Computed values

r2SCAN+rVV10 run on Mo1 Se3 Te1 W1 in No. 187 finished: phonon cutoff frequency = 350 cm^-1, highest longitudinal-optic mode frequency at the Brillouin zone centre = 350 cm^-1, first moment of the normalized phonon density of states = 185 cm^-1, Debye temperature ΘD based on the mean phonon frequency ⟨ω⟩ = 354 K, widest gap in the phonon density of states = 0 cm^-1, zero-point energy correction = 34.3 meV atom⁻¹
DFT-r2SCAN run on Fe1 La1 Si2 in No. 63 finished: phonon cutoff frequency = 382 cm^-1, first moment of the normalized phonon density of states = 212 cm^-1, Debye temperature ΘD based on the mean phonon frequency ⟨ω⟩ = 406 K, widest gap in the phonon density of states = 0 cm^-1, zero-point energy correction = 39.4 meV atom⁻¹, specific isochoric heat capacity cv at T = 298 K = 0.360 J g⁻¹ K⁻¹
DFT-r2SCAN run on Cu1 O5 Rh1 Sr2 in No. 36 (remark: may be too low, without LO-TO splitting) finished: phonon cutoff frequency = 708 cm^-1
r2SCAN+rVV10 run on BiSeBr in Pnma finished: phonon cutoff frequency = 196 cm^-1, highest longitudinal-optic mode frequency at the Brillouin zone centre = 196 cm^-1, first moment of the normalized phonon density of states = 103 cm^-1, Debye temperature ΘD based on the mean phonon frequency ⟨ω⟩ = 197 K, widest gap in the phonon density of states = 0 cm^-1, zero-point energy correction = 19.1 meV atom⁻¹